First-principles data

Ru4GeC3 in R3m, #160 by DFT (PBEsol) → N(E) within ~0.2 eV of E_F 0.700 states/eV per atom
VNbC in P3m1 by DFT (PBEsol) → N(E) within ~0.2 eV of E_F 0.597 states/eV per atom, mean Fermi speed 2.356 10⁵ m/s, isotropically averaged Drude plasma energy 2.799 eV, unscreened plasma energy in the basal plane 2.751 eV, mean ρ_0 × λ over crystal directions 18.72 10⁻¹⁶ Ω m², resistivity–mean free path product in the basal plane 19.00 10⁻¹⁶ Ω m²
Hf-Ti compound HfTi8 in Amm2, #38, +1% isotropic strain within the (001) plane by DFT (PBEsol) → N(E) within ~0.2 eV of E_F 0.966 states/eV per atom, total energy per atom referenced to zero strain 1.898 meV/atom, avg. in-plane stress (+ = tension) 2.286 GPa
1T-TiSe2 in P-3m1 by LDA+SOC → N(E) within ~0.2 eV of E_F 0.326 states/eV per atom, mean Fermi speed 4.127 10⁵ m/s
Ta-Cd compound TaCd3 in Pm-3m, #221 by DFT (PBEsol) → N(E) within ~0.2 eV of E_F 0.352 states/eV per atom, mean Fermi speed 5.499 10⁵ m/s
hafnium platinum selenide HfPtSe4 in C2/m, #12, -2.4% (100) biaxial strain, out-of-plane dimension fixed by DFT (LDA) → N(E) within ~0.2 eV of E_F 0.236 states/eV per atom, total energy per atom referenced to zero strain 11.01 meV/atom, avg. in-plane stress (+ = tension) -3.357 GPa
cobalt palladium silicide CoPdSi2 in P21, #4, using the CoNiSi2 cell parameters by WC → N(E) within ~0.2 eV of E_F 0.370 states/eV per atom
MAX-phase GaMo2C, [1-100] axis strained uniaxially by -0.8% by DFT (PBEsol) → N(E) within ~0.2 eV of E_F 0.547 states/eV per atom, total energy per atom referenced to zero strain 0.517 meV/atom, uniaxial stress (tension positive) -1.690 GPa
Fe-Co-Ni compound Fe2Co3Ni3 in P4mm, #99 by DFT (r2SCAN) → N(E) within ~0.2 eV of E_F 0.593 states/eV per atom, DOS spin polarization near E_F -58.19 %, maximum spin magnetic moment on a single atom 2.979 μ_B
HfTiN2 in P4/mmm by DFT (PBEsol) → N(E) within ~0.2 eV of E_F 0.392 states/eV per atom, mean Fermi speed 7.679 10⁵ m/s, G_Hill 184.2 GPa, modulus of elasticity (Hill average) 456.1 GPa, elastic stiffness coefficient c11 531.1 GPa, elastic stiffness coefficient c12 227.6 GPa
NiAs-type TiTe by DFT (PBEsol) → N(E) within ~0.2 eV of E_F 0.756 states/eV per atom
CsCl-type ZnY, +1% isotropic strain within the (111) plane by DFT (PBEsol) → N(E) within ~0.2 eV of E_F 1.154 states/eV per atom, mean Fermi speed 2.895 10⁵ m/s, total energy per atom referenced to zero strain 1.704 meV/atom, avg. in-plane stress (+ = tension) 1.383 GPa